First-principles data

## LiGa2 (space group P6222), (22-43) surface
DFT-r2SCAN results
E_surf: 0.50 J/m2

## CuBe2AlTe4 (space group I-4)
DFT-r2SCAN results
modulus of rigidity: 34 GPa
Young's modulus E: 85 GPa

## tetragonal VRu2O6 (space group No. 136)
DFT-r2SCAN results
maximum local magnetic moment: 0.78 Bohr magnetons
spontaneous magnetization: 0.02 T
abs(P(EF)): 6 %

## Si7Se2 (space group I-4m2)
DFT-HSE06 results
calculated energy gap: 0.80 eV

## tetragonal CaLiO (space group No. 123)
DFT-r2SCAN results
remark: the magnetic order is undecided
magnetic moment: 0.26 μ_B/atom

## orthorhombic CdKP3 (101) (space group No. 19)
DFT-r2SCAN results
IP: 3.34 eV

## cubic AgLa3 (100) (space group No. 221)
r2SCAN+rVV10 results
E_surf: 0.92 J/m2

## hexagonal Ti4SiP3 (space group No. 187)
DFT-PBEsol results
enthalpy of formation: -1.08 eV atom⁻¹

## monoclinic ThPt2Se4 (space group No. 9)
r2SCAN+rVV10 results
calculated direct gap Eg^dir: 1.30 eV

## cubic OsRuNbEr (space group No. 216)
Meep, on r2SCAN results
WGP extinction ratio at 365 nm: 43.7 dB
transmittance of the wire-grid polariser at a wavelength of 365 nm: 62 %

## Li2InIrS4 (space group R-3m)
r2SCANh results
enthalpy of formation: -0.99 eV atom⁻¹

## Ti7GeO16 (space group Pmmm)
DFT-HSE06 results
electronic dielectric constant: 5.75
wavenumber of the lowest optical phonon at the Γ point: -102 cm⁻¹
highest optical phonon frequency for q → 0 including the nonanalytic term: 834 cm⁻¹

## rhombohedral MgSi2C2 (0001) (space group No. 166)
DFT-r2SCAN results
E_surf: 1.63 J/m2

## WMoTe4 (space group P-6m2)
HSE06+D3 results
enthalpy of formation: -0.24 eV atom⁻¹

## rhombohedral Zn3Li (space group No. 155)
DFT-r2SCAN results
calculated energy gap: 0.00 eV

## orthorhombic Co3FeB4 (space group No. 31)
DFT-r2SCAN results
compression modulus: 294 GPa

## orthorhombic niobium digermanide (NbGe2) (space group No. 63), (111)-oriented surface
DFT-r2SCAN results
E_surf: 0.85 J/m2

## rhombohedral PdOsZrHfSb2 (space group No. 160), gap: HSE06, wavelength: 365, period: 100, width: 30, height: 150
Meep, on PBEsol with the gap of HSE06 results
WGP extinction ratio at 365 nm: 51.5 dB
transmittance of the wire-grid polariser at a wavelength of 365 nm: 57 %

## hexagonal AgCsTe (space group No. 194)
DFT-HSE06 results
calculated direct gap Eg^dir: 1.46 eV
calculated SOC-corrected band gap: 1.26 eV

## rhombohedral TcZnO3 (space group No. 161)
DFT-r2SCAN results
enthalpy of formation: -1.61 eV atom⁻¹

## NiZnGa2 (space group P42/mnm)
r2SCAN, from the optical spectrum results
intraband plasma frequency: 3.88 eV

## BaSm2PdO5 (space group P4/mbm)
DFT-r2SCAN results
LTC in the direction of easiest heat flow at 300 K from the phonon Boltzmann equation at the r2SCAN level: 3.65 W/mK

## tetragonal Ag3PdH (space group No. 123)
r2SCAN, from the Fermi surface results
average plasma frequency: 5.51 eV

## rhombohedral WAl6O12 (space group No. 148)
DFT-r2SCAN results
V/N: 9.0 Å3/atom

## tetragonal GeSi2P4 (space group No. 121), carriers: holes, per-atom: 0.1
DFT-r2SCAN results
superconducting critical temperature Tc at a hole concentration of 0.1 per atom in r2SCAN: 0.9 K
r2SCAN superconducting transition temperature from anisotropic theory with 0.1 holes per atom: 1.0 K
r2SCAN electron-phonon coupling constant λ at a doping of 0.1 holes per atom: 0.43
logarithmic average phonon frequency ω_log at 0.1 holes per atom in r2SCAN: 16.3 meV

## CrNiSb2 (space group P-3m1)
r2SCAN, Reuss's bound at 300 K results
Reuss bulk modulus KR at 300 K (r2SCAN): 84.3 GPa

## MgGa(CN2)2(OH) (space group P1), gap: HSE06, wavelength: 589, thickness: 500
r2SCAN with independent particles and HSE06's gap, where absorption reaches 1 per μm results
remark: by direct transitions alone, 0.41 eV above the indirect gap
photon energy at α = 1 × 10⁴ cm⁻¹: 4.57 eV

## monoclinic SnPbGe2Te4 (space group No. 8)
r2SCAN+rVV10 results
modulus of rigidity: 23 GPa
Young's modulus E: 57 GPa

## rhombohedral Ti2BiKO6 (space group No. 146)
DFT-r2SCAN results
r2SCAN-calculated ε_inf: 5.78

## orthorhombic PdNa2H4 (space group No. 64)
r2SCAN+rVV10 results
V/N: 11.2 Å3/atom

## hexagonal Cu3Li4 (space group No. 191)
DFT-r2SCAN results
compression modulus: 48 GPa

## monoclinic Al3MgCaSrSi3P (space group No. 6)
DFT-r2SCAN results
compression modulus: 63 GPa